Computed values

r2SCAN meta-GGA predicts that Hf substituting for In in AuIn2 (Fm-3m) (12.5% Hf) has an a-axis length of 6.550 Å, an average distance from the dopant site to its 4 nearest neighbors of 2.756 Å and a per-atom volume change ΔV/V0 of -1.140 %. r2SCAN meta-GGA gives BaEu3Ti4O10 (I4/mmm) a calculated bandgap energy of 0.0 eV. LAK predicts that Si substituting for Ge in Mg3PtAl3Ge2 (P-62m) (1 in 6) (remark: doubtful: it includes the strain energy of another functional's geometry) has an energy of substitution of 0.1 eV. r2SCAN meta-GGA predicts that CdZn4S3Se2 (#119) has a ΔHf of -0.9 eV per atom. SevenNet-0 (machine-learned potential) gives cobalt-site nickel in cobalt distannide (#140) (on 1 of 8 sublattice sites) an energy of substitution of -0.2 eV. r2SCAN meta-GGA predicts that a (1 0 0)-oriented surface of CuIn (#87) (14.1 Å thick film) has an average nearest-neighbour interatomic distance of 2.585 Å, a geometric slab thickness excluding atomic radii of 12.68 Å and a minimum atomic pair distance r_min of 2.450 Å. HISS gives MgZrN2 (I41/amd) a calculated direct band gap of 2.190 eV. SOGGA predicts that the neutral indium self-interstitial in La2IrIn8 (#123) (33-atom supercell) has a density of states within about 0.4 eV of the Fermi energy of 0.424 states/eV per atom. DFT (PBEsol) predicts that TaNbMnRu3 (I4/mmm) has a V/N of 15 Å^3/atom. MS-PBEl predicts that antimony-site silicon in Zr6VSb2 (#157) (on 1 of 6 sublattice sites) has a density of states within about 0.4 eV of the Fermi energy of 0.868 states/eV per atom. mBEEF gives LaBiO4 (I41/a) (remark: doubtful: it includes the strain energy of another functional's geometry) a ΔHf of -2.2 eV per atom. r2SCAN meta-GGA gives Mg4ZrTi3O12 (P-1) (remark: doubtful) an electron effective mass m* of 1.04 m_e. HISS predicts that Hf substituting for Ta (site 2 of 4) in Ta4Nb4AsP7 (Cm) (1 in 8) has a density of states within about 0.4 eV of the Fermi energy of 0.160 states/eV per atom. EAM (force field) gives Ag4CuAl3 (#10) (remark: without LO-TO splitting) a top zone-centre optical mode of 281 cm⁻¹. r2SCAN+D3(BJ) predicts that a nanosheet of InClBr2 (#5) (1L) has a cleavage energy of 0.2 J/m^2. DFT (PBEsol) gives TlMnVCl6 (#149) a minimum optical phonon frequency ω_min at the Γ point (imaginary modes negative) of 41.24 cm⁻¹. r2SCAN meta-GGA predicts that a (1 1 0)-oriented surface of SrCaAuAg (#216) (5.2 Å thick film) has a γ_surf of 0.5 J/m^2. MS1 gives a neutral silver-on-copper antisite defect (site 2 of 2) in AgCu2BiF8 (#82) (24-site supercell, all Δμ = 0 relative to the elemental phases) (remark: doubtful: it includes the strain energy of another functional's geometry) an E_f of 2.4 eV. HSE06 hybrid DFT predicts that sodium-site calcium (12-fold site) in Na2Ge3P3 (#2) (on 1 of 8 sublattice sites) (remark: doubtful: the cell isn't fully relaxed) has a calculated maximum bandgap in the neighbourhood of the Fermi energy of 1.567 eV and a calculated electronic gap between occupied and empty levels of 0.000 eV. r2SCAN meta-GGA predicts that Pb substituting for Sn (next to 3 Si and 1 Sn) in Sn5Ge7Si4 (P3m1) (1 in 15) has an energy of substitution of 0.5 eV. HSE06 hybrid DFT predicts that Cs4RhO4 (#87) (remark: not the ground state) has an a-axis length of 8.780 Å and a cell parameter along the c axis of 5.908 Å. SevenNet-l3i5 (machine-learned potential) gives a (0 0 1)-oriented surface of Sc4BBi2 (#139) (15.0 Å thick film) a γ_surf of 0.5 J/m^2. MACE-MPA-0 (machine-learned potential) predicts that NbVMo2B4 (#38) has a V/N of 10 Å^3/atom. Experimentally, CuWO4 (P-1) has a formation enthalpy of -1105 kJ/mol, or -1.9088 eV/atom (298 K). HSE06 hybrid DFT gives CuWO4 (P21/c) (remark: not the ground state) a ΔHf of -1.6 eV per atom.